Computed values

SiSb2Te4 (R3m), R3m ordering, 30% unlike pairs / PET-OMAD-S (machine-learned potential) (remark: doubtful: it includes the strain energy of another functional's geometry) / relative energy vs. the R-3m ordering with 40% heteroatomic pairs: -1.033 meV atom⁻¹